First-principles data

- intermetallic Ir3Rh3Pt2Al8 (C2/m): rev-vdW-DF2 theoretical band gap 0.00 eV
- rubidium titanium tungsten nitride (Rb2TiWN4) (I-4): hybrid DFT (HSE06) theoretical smallest direct gap 2.819 eV